* amorphous InGaZnO4 surface model (OH coverage = 6.9 nm⁻²), loss peak (mostly the O-H stretch of weakly hydrogen-bonded OH bonded to two Zn) in the infrared difference spectrum (after less before, reacting groups only, field normal to the surface, 20 cm-1 line width) of the step O-H* + O-MoO2Cl* → (O)2MoO2* + HCl (earlier: MoO2Cl2 binds at O-H and loses Cl as HCl), 1.2 nm² supercell: r²SCAN+rVV10 (remark: not checked against measurements; one small patch, and a learned potential made the glass; the product may have lower forms) IIR lost per cell (one line of equal height) 39 km/mol
* zirconium (space group P63/mmc), cadmium diffusing by the vacancy mechanism, on the Zr sublattice, in a pair with one Zr vacancy: RPBE on r²SCAN geometries (remark: not checked against measurements) migration barrier within the (001) plane 0.75 eV, upper limit on the migration energy for diffusion in all three dimensions 0.79 eV, E_saddle,max (solute hops) − E_min (solute–vacancy pair) 0.70 eV, solute–vacancy binding energy (positive = attractive) 0.08 eV
* a Ge dangling bond (backed by three Ge) with B in place of the Ge near the interface of Al2O3 on Ge(001), 0.5 Å into the Ge from interface 2, the lower (001) face of Ge against Al2O3: HISS (remark: one site in one model; not checked against measurements) passivation reaction energy (negative if exothermic) exchanging atoms with α-rhombohedral B and Ge (Fermi level at mid-gap of Ge) 1.09 eV
* pristine Mo(110), band of the C-H stretch of CH3 bonded to C (the higher in wavenumber of 2 such; 2 modes per cell) at the reacting site after the step SiH3(NiPr2) → SiH3* + NiPr2*, 1.1 nm² supercell: DFT (PBEsol) (remark: not checked against measurements; the product may have lower forms) IIR per cell (E ⊥ surface) 15 km/mol
* the reaction Cu(iPr-amd)* → Cu(CH3CH(CH3)NC(CH3)NC(CH3)CH3)* + H* on Al/Cu-terminated θ-CuAl2(101), iPr-amd: N,N'-diisopropylacetamidinate: harmonic transition-state theory on r²SCAN+rVV10//rev-vdW-DF2 (remark: the same calculation in rev-vdW-DF2 missed its lab check on barriers) log10(kf/s⁻¹) at 200 °C 0.4, log10(kf/s⁻¹) at 300 °C 2.8, log10(kf/s⁻¹) at 400 °C 4.5, log10 of the reverse rate coefficient in s⁻¹ per surface site at 300 °C, for unit coverages of the reacting species 6.7, log10 of the reactive sticking coefficient at 300 °C 0.0
* amorphous mixed oxide of indium, gallium and zinc in the atomic proportions 1:3:2, O atom (of a hydroxyl; neighbours Ga at 1.88 Å (which has 5 O), In at 2.59 Å (6 O); H at 0.968 Å; 0.97 Å from the defect) at interstitial H (charge +1; as a hydroxyl; nearest metals Ga at 2.4 Å, Zn at 2.6 Å, In at 3.0 Å, Ga at 3.1 Å and Zn at 3.3 Å), broadening of 1 eV, energy axis shifted so the ZnO peak matches experiment: r²SCAN with half a core hole (remark: such values missed their lab check; a learned potential made the glass) oxygen K-edge photoabsorption onset (defined by σ reaching 0.25 Mb) 533.41 eV, intensity-weighted mean energy of the O K-edge absorption (528–548 eV) 539.71 eV, energy of the 1st of 2 peaks in the oxygen K-edge X-ray absorption spectrum 536.6 eV, O K-edge absorption peak energy (2nd of 2 peaks) 538.3 eV
* monoclinic hafnium dioxide, niobium-oxygen pair (Nb(Hf)–O(i)), ground-state structure at each charge state q: DFT (r2SCAN) (remark: not checked against measurements) V_rel (q = -2, EF = VBM) 3.1 Å^3, relaxation volume for q = -2, EF at the CBM 1.4 Å^3
* elementary step BH2N(C(CH3)(NCH3))(CH3)* → BHN(C(CH3)(NCH3))(CH3)* + H* on the (10-11) surface of ruthenium: r²SCAN+rVV10//rev-vdW-DF2 (remark: the same calculation in rev-vdW-DF2 missed its lab check) energy of the activated complex relative to the reactant in the gas phase -4.16 eV
* wet chemical oxidation of the Si-Si bond of SiH2(SiH3)-SiH3 (Si cluster model) with aqueous H2O2, multistep oxidation in 1 M etchant with 2 extra explicit solvent waters: ωB97M-V/SMD//B3LYP-D4 (remark: this method missed its lab check; the change with temperature is unreliable) free energy of activation ΔG_act (80 °C, max. rise from reactants or any prior minimum) 127.3 kJ/mol, decadic logarithm of the Eyring–Polanyi rate per bond in s⁻¹ at 80 °C with etchant at 1 mol dm⁻³ -6.0
* the reaction SiHCl3* → SiCl3* + H* on Si-terminated Mo3Si(110) precovered with 14.8 F per nm², 1.35 nm² cell: rev-vdW-DF2 (remark: this method missed its lab check on clean surfaces' barriers; the surface itself rearranges; the layer rearranges into a higher form than its reference, and a lower one may exist; the layer rearranges into a lower form than its reference; the layer has a lower arrangement that the search missed; counts from the reactant's rearranged layer; the top may be too high, as its layer is in a higher form than the reactant's; may include a further rebuilding of the surface; the barrier may be too low, as DFT didn't follow the whole path) Ea,rev (from separately adsorbed products) 1.44 eV
* Ge–O bond-breaking reaction in acid hydrolysis of SiGe oxide with H3O⁺(aq), modeled by the Ge(OH)3-OSiH3 cluster, cluster-continuum, 1 added explicit waters, etchant at 1 M, addition–elimination via an adduct: LC-ωPBE-D3(BJ)/SMD//B3LYP-D4 (remark: this method missed its lab check; in ωB97M-V/SMD it lies below a neighboring minimum, so is no barrier from that side; with so few waters the separated reactants lie too high, so the etchant seems too reactive) free energy of TS1 (Ge–O formation with H transfer) relative to the isolated reactants at 25 °C 55.3 kJ/mol, G(TS2) − G(separated reactants) for H transfer at 25 °C 52.6 kJ/mol
* H3PO4-assisted hydrolysis of the Si–O bond in Si(CH3)3-OH (a low-k organosilicate cluster model) in aqueous solution, associative attack at 1 molar etchant, with 3 more water molecules included explicitly: LC-ωPBE-D3(BJ)/SMD//B3LYP-D4 (remark: this method missed its lab check; the change with temperature is unreliable) decadic logarithm of the Eyring–Polanyi rate per bond in s⁻¹ at 80 °C with etchant at 1 mol dm⁻³ -0.3, decadic logarithm of the Eyring–Polanyi rate per bond in s⁻¹ at 160 °C with etchant at 1 mol dm⁻³ 0.4
* hydroxylated rutile SnO2(110) with terminal OH at 4.7 nm⁻² and bridging OH at 4.7 nm⁻², reaction O-H* + SnH4 → O-SnH3* + H2 (first ligand exchange), surface cell area 1.29 nm²: transition-state theory on rev-vdW-DF2//r²SCAN+rVV10 (remark: r2SCAN+rVV10 missed its lab check on barriers; sensitive to the slab's thickness) log10 of the number of barrier crossings per second per free site from the gas at 1 Torr, 100 °C -7.9, log10 of the number of barrier crossings per second per free site from the gas at 1 Torr, 200 °C -5.8, log10 of the number of barrier crossings per second per free site from the gas at 1 Torr, 300 °C -4.4, log10 of the number of barrier crossings per second per free site from the gas at 1 Torr, 400 °C -3.4, common logarithm of the rate constant in s⁻¹ for the adsorbed reactant to cross the barrier at 100 °C -0.6, common logarithm of the rate constant in s⁻¹ for the adsorbed reactant to cross the barrier at 200 °C 2.0
* ordered In0.25Al0.75As (space group P-43m), ruthenium dopant on an aluminum site, atomically ordered alloy: DD-RSH-CAM d_min(Ru–As), q = +1 2.37 Å, Ru off-site displacement, q = +1 0.01 Å, d_min(Ru–As), q = 0 2.41 Å, Ru off-site displacement, q = 0 0.04 Å, d_min(Ru–As), q = -1 2.45 Å, Ru off-site displacement, q = -1 0.00 Å
* amorphous indium-zinc oxide (1:2 In:Zn), Zn atom (bonded to 4 O; 3.34 Å from the defect) at interstitial H (charge -1; as H on metal; nearest metals Zn at 1.7 Å, Zn at 2.0 Å, In at 2.0 Å, In at 2.8 Å and Zn at 3.3 Å): LAK on r²SCAN geometries (remark: such values missed their lab check; a learned potential made the glass; it may ionize in a larger cell; usually not the lowest form at this charge) ⁶⁷Zn NQCC (C_Q) 13.3 MHz
* free-standing ZrO2 slab (parent phase: polar orthorhombic Pca21, orientation: (100), cation layers: 6), polar c direction, nothing adsorbed, each 51 Å² 1×2 cell with 1 O vacancy and 1 Mg in place of Zr, Mg in the top cation plane: r²SCAN on r²SCAN+rVV10 geometries (remark: the same calculation in r2SCAN+rVV10 missed its lab check; the doped film is only metastable; the doped film is only metastable with the dopants in the middle; includes a rearrangement of a face with the dopants in the middle) E_seg (vs. film center, < 0 favorable) -1.201 eV per Mg